Calculated properties

We ran DFT (LDA) on In3AlGaAsSb4 (Cm, no. 8) and found that its energy of mixing from In3Al2AsSb4 and In3Ga2AsSb4 in the Cm structure is -6.109 meV/atom.